- amorphous InGaZnO4 cooled from the melt at 3 K/ps, In atom (bonded to 6 O; to 5 O without the defect; 2.69 Å from the defect) at interstitial H (charge +1; as a hydroxyl; nearest metals Ga at 2.5 Å, Ga at 2.6 Å, In at 2.6 Å, In at 2.7 Å and In at 2.7 Å): r2SCAN (remark: such values missed their lab check, which had only other elements; a learned potential made the glass; the sign means little, as η is near 1) quadrupole coupling C_Q of ¹¹⁵In -286 MHz, field-gradient asymmetry η 0.97